Simulation summary

* NH* dissociation into H* and N* on the Si-terminated (10-11) surface of hexagonal MoSi2: harmonic transition-state theory on rev-vdW-DF2 (remark: this method missed its lab check on barriers) log10 of the rate constant of the forward reaction in s⁻¹ at 200 °C 0.0, log10 of the rate constant of the forward reaction in s⁻¹ at 300 °C 2.4, log10 of the rate constant of the forward reaction in s⁻¹ at 400 °C 4.0, log10 of the reverse reaction rate per site in s⁻¹ at unit coverages and 300 °C 6.2
* loss of the N(CH3)2 ligand from Al(N(CH3)2)(C2H5)* to form Al(C2H5)* and N(CH3)2* on the Al-terminated (110) surface of Al3Ti: harmonic transition-state theory on r2SCAN+rVV10//rev-vdW-DF2 (remark: the same calculation in rev-vdW-DF2 missed its lab check on barriers) log10 of the rate constant of the forward reaction in s⁻¹ at 200 °C 4.7, log10 of the rate constant of the forward reaction in s⁻¹ at 300 °C 6.3, log10 of the rate constant of the forward reaction in s⁻¹ at 400 °C 7.4, log10 of the reverse reaction rate per site in s⁻¹ at unit coverages and 300 °C 7.8
* the reaction CNC(CH3)NCHO* + O* → CNC(CH3)NCO* + OH* on Ir(111): harmonic transition-state theory on rev-vdW-DF2 (remark: this method missed its lab check on barriers) log10(k_f/s⁻¹) at 200 °C, per site at unit coverages -7.8, log10(k_f/s⁻¹) at 300 °C, per site at unit coverages -3.9, log10(k_f/s⁻¹) at 400 °C, per site at unit coverages -1.2, log10 of the reverse reaction rate per site in s⁻¹ at unit coverages and 300 °C -4.9
* surface reaction CCHCHCCHC(ads) → CHCCHCHC(ads) + C(ads) on Si-terminated C49-TiSi2(021) (indexed with a < c < b): harmonic transition-state theory on optB88-vdW//rev-vdW-DF2 (remark: the same calculation in rev-vdW-DF2 missed its lab check on barriers) log10 of the rate constant of the forward reaction in s⁻¹ at 200 °C -3.9, log10 of the rate constant of the forward reaction in s⁻¹ at 300 °C -0.9, log10 of the rate constant of the forward reaction in s⁻¹ at 400 °C 1.2, log10 of the reverse reaction rate per site in s⁻¹ at unit coverages and 300 °C -2.6
* conversion of adsorbed Ti(NH2)Cl to adsorbed Ti(HCl)(NH) on the N/Ti-terminated TiN(100) surface: harmonic transition-state theory on rev-vdW-DF2 (remark: this method missed its lab check on barriers) log10 of the rate constant of the forward reaction in s⁻¹ at 200 °C -17.2, log10 of the rate constant of the forward reaction in s⁻¹ at 300 °C -11.6, log10 of the rate constant of the forward reaction in s⁻¹ at 400 °C -7.7, log10 k_b(300 °C) in s⁻¹, backward reaction 12.0
* AlH(CH3)2I* → Al(CH3)2I* + H* on the Al-terminated Al3Ta(110) surface: harmonic transition-state theory on rev-vdW-DF2 (remark: this method missed its lab check on barriers; the saddle is mainly another motion than the bond's breaking) log10 of the rate constant of the forward reaction in s⁻¹ at 200 °C 5.9, log10 of the rate constant of the forward reaction in s⁻¹ at 300 °C 6.7, log10 of the rate constant of the forward reaction in s⁻¹ at 400 °C 7.3, log10 of the reverse reaction rate per site in s⁻¹ at unit coverages and 300 °C 7.4
* ring-opening reaction of cyclo[C(CH2CH3)(O)CHCHCHCHCH]* to adsorbed CH3CH2C(O)CHCHCHCHCH over Mo(110): harmonic transition-state theory on optB88-vdW//rev-vdW-DF2 (remark: the same calculation in rev-vdW-DF2 missed its lab check on barriers) log10 of the rate constant of the forward reaction in s⁻¹ at 200 °C 8.2, log10 of the rate constant of the forward reaction in s⁻¹ at 300 °C 9.1, log10 of the rate constant of the forward reaction in s⁻¹ at 400 °C 9.7, log10 k_b(300 °C) in s⁻¹, backward reaction 4.3
* dehydrogenation of NH3* to NH2* by adsorbed N,N'-dimethylacetamidinate to form the adsorbed amidine on Ru(0001), HMe-amd: N,N'-dimethylacetamidine, Me-amd: N,N'-dimethylacetamidinate: harmonic transition-state theory on r2SCAN+rVV10//rev-vdW-DF2 (remark: the same calculation in rev-vdW-DF2 missed its lab check on barriers) log10(k_f/s⁻¹) at 200 °C, per site at unit coverages 3.7, log10(k_f/s⁻¹) at 300 °C, per site at unit coverages 4.8, log10(k_f/s⁻¹) at 400 °C, per site at unit coverages 5.7, log10 of the reverse reaction rate per site in s⁻¹ at unit coverages and 300 °C 8.5
* reaction RuF5* + Si* → RuF4* + SiF* on Ru/Si-terminated CsCl-type RuSi(110): harmonic transition-state theory on RPBE//rev-vdW-DF2 (remark: the barrier may be too low, as DFT didn't follow the whole path) log10(k_f/s⁻¹) at 200 °C, per site at unit coverages -2.2, log10(k_f/s⁻¹) at 300 °C, per site at unit coverages -0.1, log10(k_f/s⁻¹) at 400 °C, per site at unit coverages 1.3, log10 of the reverse reaction rate per site in s⁻¹ at unit coverages and 300 °C -9.2
* surface reaction CH3CH_ads → CH3C_ads + H_ads on CoAl(110), Al/Co termination: harmonic transition-state theory on RPBE//rev-vdW-DF2 log10 of the rate constant of the forward reaction in s⁻¹ at 200 °C 12.9, log10 of the rate constant of the forward reaction in s⁻¹ at 300 °C 12.9, log10 of the rate constant of the forward reaction in s⁻¹ at 400 °C 12.9, log10 of the reverse reaction rate per site in s⁻¹ at unit coverages and 300 °C 5.5
* CH2C(O)CHN(CH2)CH2O* → CH2NCHC(CH2)O* + HCHO* on Cu(111): harmonic transition-state theory on RPBE//rev-vdW-DF2 log10 of the rate constant of the forward reaction in s⁻¹ at 200 °C 6.4, log10 of the rate constant of the forward reaction in s⁻¹ at 300 °C 7.7, log10 of the rate constant of the forward reaction in s⁻¹ at 400 °C 8.7, log10 of the reverse reaction rate per site in s⁻¹ at unit coverages and 300 °C 10.8
* the reaction Rh(PF3)2* → Rh(PF3)* + PF3* on Rh(211): harmonic transition-state theory on r2SCAN+rVV10//rev-vdW-DF2 (remark: the same calculation in rev-vdW-DF2 missed its lab check on barriers; the saddle is mainly another motion than the bond's breaking; the slab's lower magnetic state isn't used) log10 of the rate constant of the forward reaction in s⁻¹ at 200 °C 11.6, log10 of the rate constant of the forward reaction in s⁻¹ at 300 °C 11.7, log10 of the rate constant of the forward reaction in s⁻¹ at 400 °C 11.8, log10 of the reverse reaction rate per site in s⁻¹ at unit coverages and 300 °C 10.5